Calculated properties

| Crystal | Symmetry | Case | Functional | Remark | Result |
|---|---|---|---|---|---|
| W$_2$NbS$_3$Te$_3$ | Cm, No. 8 | +1.2% (100) biaxial strain | rVV10 | - | density of states within about 0.2 eV of the Fermi level 0.410 states/eV per atom; energy relative to the unstrained cell 1.640 meV/atom; mean in-plane stress, positive in tension 0.947 GPa |
| HfPo | F$\bar{4}$3m, No. 216 | - | WC | - | density of states within about 0.2 eV of the Fermi level 1.895 states/eV per atom |
| CoRu2Au | P4/mmm | - | DFT-PBEsol | - | density of states within about 0.2 eV of the Fermi level 1.345 states/eV per atom; mean Fermi velocity 3.036 10⁵ m/s; spin polarisation near the Fermi level -17.86 %; largest spin moment on one atom 0.855 μB; magnetocrystalline anisotropy per volume (positive for an easy axis) -0.318 MJ/m³; orbital moment of the most magnetic element 0.025 μB |
| CuNiLa$_2$ | Amm2, No. 38 | - | LAK | - | density of states within about 0.2 eV of the Fermi level 0.927 states/eV per atom; mean Fermi velocity 3.237 10⁵ m/s |
| Zn$_2$CuAu | Pmmn, No. 59 | -0.8% (001) biaxial strain | vdW-DF3-opt1 | - | density of states within about 0.2 eV of the Fermi level 0.291 states/eV per atom |
| Sn$_2$NbS$_6$ | C2/m, No. 12 | +3% [001] uniaxial strain | HSE06+D3(BJ) | - | density of states within about 0.2 eV of the Fermi level 0.107 states/eV per atom |
| Bi2Te3-type In2Te3 | R-3m | +6.75% shear strain between [1-100] and [11-20] | rVV10 | - | density of states within about 0.2 eV of the Fermi level 0.346 states/eV per atom; energy relative to the unstrained cell 9.168 meV/atom; shear stress 1.319 GPa |
| MnAg$_2$BaS$_4$ | I222, No. 23 | shear strain of +0.75% between the [001] and [100] directions | DFT-r2SCAN | - | density of states within about 0.2 eV of the Fermi level 0.352 states/eV per atom; spin polarisation near the Fermi level 77.90 %; largest spin moment on one atom 3.267 μB |
| HgV | P2$_1$/m, No. 11 | constrained to the VAu lattice | DFT-r2SCAN | doubtful | density of states within about 0.2 eV of the Fermi level 0.631 states/eV per atom; mean Fermi velocity 4.077 10⁵ m/s |
| Pb$_2$SiC | R3m, No. 160 | - | HISS | - | density of states within about 0.2 eV of the Fermi level 0.211 states/eV per atom |
| Ti2Rh | I4/mmm | at 2.5 GPa | r2SCAN+SOC | - | density of states within about 0.2 eV of the Fermi level 0.410 states/eV per atom; mean Fermi velocity 4.554 10⁵ m/s |
| Al$_2$Fe$_2$Y | I4/mmm, No. 139 | - | vdW-DF-cx | - | density of states within about 0.2 eV of the Fermi level 1.052 states/eV per atom; spin polarisation near the Fermi level -36.18 %; largest spin moment on one atom 0.661 μB |